Simulation summary

(VO)2(PO4)2·H2O (P-1); r2SCAN+U+rVV10; magnetic moment: 0.0 μB per atom
NaZrPd6 (I4/mmm, tetragonal); r2SCAN; magnetic moment: 0.0 μB per atom
SrB2O3F2 (P31m, trigonal); r2SCAN; bulk modulus B: 95 GPa
HgVO3 (P-1), (1-11) surface; r2SCAN+rVV10; surface energy per unit area: 0.5 J/m2
La12CoNi9Ir2Al12(10-1) (Pm, monoclinic); RPBE (remark: on the La3CoNi2 side of (10−1), next to Co); RPBE energy barrier for dissociative chemisorption of CH4(g): 0.72 eV; RPBE transition-state energy for CH4 dissociation: 0.72 eV
KSnCl3 (P2_12_12_1, orthorhombic); derived from HSE06, and from the study of self-trapping (r2SCAN+rVV10, with the carrier's self-interaction removed); computed band gap Eg less the depth of the STH state: 1.91 eV
LiThAl44Si14 (P4/m); r2SCAN; magnetic moment: 0.0 μB per atom
Cd4ZnBe3S8 (P1); r2SCAN+rVV10; formation energy: -1.0 eV/atom
GaAl3Te4 (P3m1, trigonal); the study of doping limits (r2SCAN+rVV10, against HSE06's band edges); p-type doping limit above the VBM: -0.51 eV
CuF3 (R-3c); HSE06; computed energy gap: 3.7 eV
Hf3AsN3 (R3m); r2SCAN; bulk modulus B: 184 GPa
Ba3Lu2O5I2 (I4/mmm, tetragonal); r2SCAN; magnetic moment: 0.0 μB per atom
BiGeSbO6(0001) (P312, trigonal); r2SCAN (remark: may be polar); surface energy per unit area: 2.4 J/m2
Tl4Sr3O5 (C2/m, monoclinic); r2SCAN; magnetic moment: 0.0 μB per atom
Zr2CO (Fd-3m, cubic), face: (1 1 1); r2SCAN; surface energy γ of the (111) face with its energetically favored termination: 1.56 J/m2; work function of the most stable (111) termination: 4.52 eV
KSc8B12 (Pmma, orthorhombic); PBEsol; formation energy: -0.7 eV/atom